Within r²SCAN+rVV10, the reaction AsHC(CH3)3* → AsH2* + CH2C(CH3)2(g) (β-hydride elimination; the group's β H atom goes to the As atom that bore the alkyl) at the two atoms of one dimer (Ge-AsHC(CH3)3 and Ge-H) on otherwise H-covered Si(001)-2×1, with its top layer of Ge (2.36 nm² cell) is found to have a d(H-As) of the new bond, product of 1.52 Å.